| crystal | method | remark | valence offset (film less substrate) [eV] | conduction offset (film less substrate) [eV] | measured |
|---|---|---|---|---|---|
| Pm-3m RbGeI3(110) on Fddd Ag2SO4(011) | r2SCAN+rVV10 with HSE06 band edges | - | 1.66 | -1.15 | - |
| TiNb3O6(11-20) (R-3)/Si(111) (Fd-3m) heterointerface, coincidence cell 2 | r2SCAN+rVV10 with HSE06 band edges | - | -0.342 | -0.109 | - |
| ZrO2(111) (Fm-3m)/Ca5P3O12F(0001) (P63/m) heterointerface | r2SCAN+rVV10 with HSE06 band edges | - | 0.541 | -2.01 | - |
| KCl(100) (Fm-3m)/RbH(100) (Fm-3m) heterointerface, coincidence cell 2 | r2SCAN+rVV10 with HSE06 band edges | - | -2.46 | 0.234 | - |
| Bi2In4S9(100) (P21/m)/LaAlO3(110) (Pm-3m) heterointerface | r2SCAN+rVV10 with HSE06 band edges | - | 1.23 | -1.33 | - |
| CdS(100) (F-43m)/CsF(100) (Fm-3m) heterointerface | r2SCAN+rVV10 with HSE06 band edges | - | 2.47 | -2.76 | - |
| Sr4P2O(001) (I4/mmm)/MgO(100) (Fm-3m) heterointerface | r2SCAN+rVV10 with HSE06 band edges | - | 2.77 | -2.02 | - |
| MgF2(110) (P42/mnm)/CdTe(110) (F-43m) heterointerface | r2SCAN+rVV10 with HSE06 band edges | - | -5.39 | 2.95 | - |
| Lu2SiO5(20-1) (C2/c)/ThSe2(101) (Pnma) heterointerface | r2SCAN+rVV10 with HSE06 band edges | - | -2.01 | 3.45 | - |
| ZnSe(100) (F-43m)/MoSe2(0001) (P63/mmc) heterointerface, coincidence cell 2 | r2SCAN+rVV10 with HSE06 band edges | - | -0.0248 | 0.916 | - |
| RuS2(100) (Pa-3)/Ge(100) (Fd-3m) heterointerface | r2SCAN+rVV10 with HSE06 band edges | - | -1.21 | -0.136 | - |
| HfS2(0001) (P-3m1)/TeO3(0001) (R-3c) heterointerface | r2SCAN+rVV10 with HSE06 band edges | - | 2.24 | 0.937 | - |
| CaTiO3(100) (Pnma)/GdAlO3(001) (Pnma) heterointerface | r2SCAN+rVV10 with HSE06 band edges | 4f levels left out | -0.215 | -3.13 | - |
| P3121 Te(10-10) on Pnma LaYO3(100) | r2SCAN+rVV10 with HSE06 band edges | - | 2.85 | -3.10 | - |
| ZnSe(110) (F-43m)/CuScO2(11-20) (P63/mmc) heterointerface, coincidence cell 3 | r2SCAN+rVV10 with HSE06 band edges | - | 0.265 | -1.05 | - |
| SnS2(0001) (P-3m1)/HfS2(0001) (P-3m1) heterointerface | r2SCAN+rVV10 with HSE06 band edges | - | -0.468 | -0.0306 | - |
| Fm-3m Na2S(111) on F-43m CdTe(111)B, fit 2 | r2SCAN+rVV10 with HSE06 band edges | - | -1.41 | 0.883 | - |
| ScTaO4(110) (P2/c)/Lu2O3(110) (Ia-3) heterointerface | r2SCAN+rVV10 with HSE06 band edges | - | -0.241 | -0.164 | - |
| CdCN2(01-12) (R-3m)/Ta3N5(110) (Cmcm) heterointerface | r2SCAN+rVV10 with HSE06 band edges | - | -0.559 | 0.803 | - |
| KTaO3(110) (Pm-3m)/SnO2(100) (P42/mnm) heterointerface | r2SCAN+rVV10 with HSE06 band edges | - | 0.410 | 0.987 | - |
| RuSb2(010) (Pnnm)/CuInSe2(101) (I-42d) heterointerface | r2SCAN+rVV10 with HSE06 band edges | - | 0.184 | -0.0356 | - |
| P-3m1 BaMg2As2(0001) on Fm-3m KF(100), fit 2 | r2SCAN+rVV10 with HSE06 band edges | - | 6.86 | 0.0299 | - |
| PbTe(100) (Fm-3m)/TlSbTe2(10-14) (R-3m) heterointerface | r2SCAN+rVV10 with HSE06 band edges | - | -0.382 | -0.108 | - |
| CdS(110) (F-43m)/GeS(001) (Pnma) heterointerface | r2SCAN+rVV10 with HSE06 band edges | - | -1.42 | -1.00 | - |
| InP(100) (F-43m)/GaAs(100) (F-43m) heterointerface, coincidence cell 2 | r2SCAN+rVV10 with HSE06 band edges | - | -0.443 | -0.367 | the interface of InP with GaAs: conduction band offset = 0.43 eV (in size) |
| BAs(111)B (F-43m)/MoTe2(0001) (P63/mmc) heterointerface | r2SCAN+rVV10 with HSE06 band edges | - | 0.0608 | 0.607 | - |
| ScF3(110) (Pm-3m)/Ag2SO4(011) (Fddd) heterointerface | r2SCAN+rVV10 with HSE06 band edges | - | -3.40 | 2.23 | - |
| I-42m Ag2BaGeS4(110) on R-3c Al2O3(0001) | r2SCAN+rVV10 with HSE06 band edges | - | 3.73 | -2.84 | - |
| P42/mnm SnO2(110) on Fd-3m Si(110) | r2SCAN+rVV10 with HSE06 band edges | - | -2.92 | -1.18 | - |
| GaF3(01-12) (R-3c)/Sr3SiO(010) (Pnma) heterointerface, coincidence cell 3 | r2SCAN+rVV10 with HSE06 band edges | - | -5.92 | 1.16 | - |
| GaGeTe(0001) (R-3m)/SrO(100) (Fm-3m) heterointerface | r2SCAN+rVV10 with HSE06 band edges | - | 0.462 | -3.51 | - |
| Bi2Te2Se(0001) (R-3m)/CdS(0001)A (P63mc) heterointerface | r2SCAN+rVV10 with HSE06 band edges | - | 0.296 | -1.60 | - |